Simulation summary

FeMn₂O₃ in #119 by r2SCAN+U => atomic volume 13 Å³ per atom
Si₂TeS in #9 by r2SCAN+rVV10 => compression modulus 27 GPa
Au₂Pd₆O₉ in #15 by r2SCAN => ΔHf -0.4 eV atom⁻¹
Ta₂Ti₂O₉ in #141, (105) surface by r2SCAN => E_surf 1.1 J/m2
Ni4Bi3 in Cmcm by r2SCAN+rVV10 => compression modulus 117 GPa
TmS₂ in #129, (100) surface by r2SCAN+rVV10 (remark: perhaps lowered by a distortion) => E_surf 0.8 J/m2
MnLiN₂ in #122 by HSE06 => theoretical direct band gap 0.28 eV
AgTlTe in #62, (011) surface by r2SCAN+rVV10 (remark: perhaps lowered by a distortion) => E_surf 0.5 J/m2
GaBaC₃ in #191, spin-orbit: if heavy by r2SCAN => ρ(300 K) for 8 nm × 8 nm wire (r2SCAN, SOC-corrected where applicable) 37.5 μΩ cm
Th₃GaN₅ in #62, NM calculation by r2SCANh => theoretical band gap 2.4 eV
ScLa₂O₃ in #71 by PBEsol => magnetization M 0.0 μ_B/atom
Pt₂Ta in #63 by r2SCAN => magnetization M 0.0 μ_B/atom